Task: estimate the r2SCAN+rVV10 result for the reaction Ru(dmpd)2 → C14H21Ru* + H* (by C-H scission; Ru(dmpd)2 = bis(2,4-dimethylpentadienyl)ruthenium) at a full inhibitor layer of butanethiol (bound by BuSH → C4H9S* + ½ H2; 5.7 per nm²), less one molecule per cell, on Ru(0001) (clean surface) (1.57 nm² cell) (remark: not checked against measurements; a product has no bond to the surface, and might desorb).
Answer: energy change of reaction from isolated reactants to adsorbed products 0.53 eV

Task: estimate the RPBE//rev-vdW-DF2 result for the adsorbate reaction H2* + Br* ⟶ HBr* + H* on the (110) surface of tungsten (remark: not checked against measurements).
Answer: Δ_rE for separately adsorbed species 1.33 eV

Task: estimate the rev-vdW-DF2 result for SiClF2* dissociation to SiF2* + Cl* on the NiSi(111) surface exposing both Ni and Si (remark: not checked against measurements).
Answer: Δ_rE for separately adsorbed species -0.47 eV

Task: estimate the RPBE//rev-vdW-DF2 result for decomposition of adsorbed Mo(CH2CHCHCH2)3 to adsorbed Mo(CH2CHCHCH2)2 and adsorbed CH2CHCHCH2 on the Mo(110) surface (remark: this method puts whole depositions too far uphill).
Answer: Δ_rE for separately adsorbed species -1.03 eV

Q: What does r2SCAN+rVV10//rev-vdW-DF2 give for the reaction CH2CC* → CHCC* + H* on Rh(211) (remark: not checked against measurements; the slab's lower magnetic state isn't used)?
A: The Δ_rE for separately adsorbed species is 0.24 eV.

Task: estimate the rev-vdW-DF2//r2SCAN+rVV10 result for the reaction O-H* + Ti(NMe2)4 → O-Ti(NMe2)3* + HNMe2 (Ti(NMe2)4 = tetrakis(dimethylamido)titanium) on SiOCH model surface of methylated a-SiO2 (2.8 Si-CH3/nm², 1.4 OH/nm²) (1.45 nm² cell) (remark: not checked against measurements; one patch of a glass that a learned potential made; the slab may have a lower form).
Answer: energy change of reaction from isolated reactants to adsorbed products -1.63 eV, ΔE_rxn (separated reactants → separated products) -1.30 eV and desorption energy E_des of the gas-phase product 0.33 eV

Task: estimate the optB88-vdW//r2SCAN+rVV10 result for the reaction HCOOH → CHO2* + H* (by C-H scission) on bare Cu(111) (0.88 nm² cell) (remark: not checked against measurements).
Answer: energy change of reaction from isolated reactants to adsorbed products 0.05 eV

Task: estimate the optB88-vdW//rev-vdW-DF2 result for I atom transfer from adsorbed SiBrI2 to the Si-terminated (112) surface of tetragonal WSi2, leaving SiBrI* (remark: not checked against measurements).
Answer: Δ_rE for separately adsorbed species -0.57 eV

Q: What does rev-vdW-DF2//r2SCAN+rVV10 give for the reaction [C6H6N]* + MoCl5 → Cl* + [C6H6N]MoCl4 at a full inhibitor layer of aniline (bound by aniline + OH* → C6H6N* + H2O; 4.5 per nm²) on amorphous Al2O3 surface bearing 7.2 OH groups per nm² (1.11 nm² cell) (remark: not checked against measurements; one patch of a glass that a learned potential made; the slab has a lower form)?
A: The ΔE_rxn (separated reactants → separated products) is -0.38 eV.

Q: What does RPBE//r2SCAN+rVV10 give for the etch step *PtF4 + *F → PtF5(g) (the Pt is an adatom, and takes F from the terrace) on Pt(111) at a terrace loading of 0.9 F/nm² (1.07 nm² cell) (remark: not checked against measurements; its electronic state is in doubt; the initial surface has a lower form; the open-shell product is less sure)?
A: The reaction energy including product desorption is 1.99 eV.

Q: What does rev-vdW-DF2 on r2SCAN+rVV10 geometries give for the reaction Si-C + H2 → Si-H + H-C of one molecule with one Si-C bond in hydrogenated amorphous silicon carbonitride (SiCN:H) with 39% H (modelled as Si36N22C28H54) (at one 1.89 Å bond picked as typical, with the attacked Si bonded to 1 N and 3 C, and the leaving C to 4 Si at angles of 89°, 104° and 132° to the bond) (remark: the same calculation in r2SCAN+rVV10 missed its lab check on reaction energies; the glass is a bond-switching model)?
A: The E(product) − E(empty glass) − E(free molecule) is 1.77 eV.

Task: estimate the optB88-vdW//rev-vdW-DF2 result for the reaction Ti(N(CH3)2)2(NH)* → Ti(N(CH3)2)2* + NH* on N/Ti-terminated TiN(100) (remark: this method puts whole depositions too far uphill).
Answer: Δ_rE for separately adsorbed species 1.93 eV

Q: What does optB88-vdW//rev-vdW-DF2 give for the splitting of surface-bound CH3NH2 into surface-bound CH3 and NH2 on the nitrogen-terminated (10-11) face of the epsilon phase of TaN (remark: not checked against measurements)?
A: The Δ_rE for separately adsorbed species is -1.48 eV.

Task: estimate the HSE06-D3(BJ)//r2SCAN+rVV10 result for the reaction butanal → C4H7O* + H* (as an enolate) on amorphous MoO3 with 4.1 OH per nm² (a model of molybdenum's native oxide) (1.46 nm² cell) (remark: not checked against measurements; one patch of a glass that a learned potential made).
Answer: energy change of reaction from isolated reactants to adsorbed products -0.56 eV

Q: What does rev-vdW-DF2//r2SCAN+rVV10 give for the reaction N-H* + AlCl3 → N-AlCl2* + HCl on amorphous Si3N4 with 4.3 NH2 and 4.3 NH per nm² (1.16 nm² cell) (remark: not checked against measurements; its edge-sharing tetrahedra may be unusually reactive; one patch of a glass that a learned potential made; the adsorbed by-product has given its proton to another atom; the slab has a lower form)?
A: The energy change of reaction from isolated reactants to adsorbed products is -1.83 eV and the desorption energy E_des of the gas-phase product is 0.91 eV.

Q: What does optB88-vdW//rev-vdW-DF2 give for the reaction SiH2F2* → SiH2F* + F* on Si-terminated Mo3Si(110) (remark: not checked against measurements)?
A: The Δ_rE for separately adsorbed species is 0.43 eV.

Task: estimate the r2SCAN+rVV10//rev-vdW-DF2 result for Al–acac bond scission (Al(acac)(CH3)* → Al(CH3)* + acac*) over Al/Ni-terminated NiAl(110) (acac: acetylacetonate) (remark: this method puts whole depositions too far uphill).
Answer: Δ_rE for separately adsorbed species 0.86 eV

Task: estimate the RPBE//rev-vdW-DF2 result for CH3CH* dissociation to CH3C* + H* on the RhAl(110) surface exposing both Al and Rh (remark: not checked against measurements).
Answer: Δ_rE for separately adsorbed species -0.14 eV

Task: estimate the rev-vdW-DF2 result for the reaction CpH* → (Cp)* + H* on Si-terminated ZrSi2(021) (axes c < a < b) (remark: not checked against measurements).
Answer: Δ_rE for separately adsorbed species -0.04 eV

Q: What does r2SCAN+rVV10//rev-vdW-DF2 give for dissociation of adsorbed SiH2N(CH3)2 into adsorbed SiHN(CH3)2 and an adsorbed H atom on Ni-terminated δ-Ni2Si(100) (axes b < a < c) (remark: not checked against measurements)?
A: The Δ_rE for separately adsorbed species is 0.31 eV.

Task: estimate the rev-vdW-DF2 on r2SCAN+rVV10 geometries result for the reaction Si-N + H2 → Si-H + H-N of one molecule with one Si-N bond in Si-rich a-SiN:H with 13 at.% H (Si52N56H16 model) (at one 1.85 Å bond picked for a low transition state, with the attacked Si bonded to 4 N, and the leaving N to 3 Si at angles of 110° and 131° to the bond) (remark: the same calculation in r2SCAN+rVV10 missed its lab check on reaction energies; the glass is a bond-switching model).
Answer: E(product) − E(empty glass) − E(free molecule) -0.20 eV

Q: What does rev-vdW-DF2 on r2SCAN+rVV10 geometries give for the reaction Al-N + HBr → Al-Br + H-N of one molecule with one Al-N bond in a-AlN (at one 1.87 Å bond picked as typical, with the attacked Al bonded to 4 N, and the leaving N to 3 Al at angles of 110° and 114° to the bond) (remark: the same calculation in r2SCAN+rVV10 missed its lab check on reaction energies; a learned potential made the glass; other bonds change too; the search is unsure in glasses with a metal; the molecule falls apart with no barrier; the attacked bond doesn't fully break)?
A: The E(product) − E(empty glass) − E(free molecule) is 3.56 eV.

Q: What does HSE06-D3(BJ)//r2SCAN+rVV10 give for the reaction H(g) + H* → H2(g) (abstraction by a radical) at a surface P atom on H-covered GaP(001)-2×2 (one H on each dimer, 1.18 nm² cell) (remark: not checked against measurements)?
A: The ΔE_rxn from the separated reactants to the separated products is -1.06 eV.

Q: What does optB88-vdW//rev-vdW-DF2 give for the reaction Mo(N(CH3)2)2* → Mo(CH3NCH2)(N(CH3)2)* + H* on Si-terminated tetragonal MoSi2(112) (remark: this method puts whole depositions too far uphill)?
A: The Δ_rE for separately adsorbed species is 0.11 eV.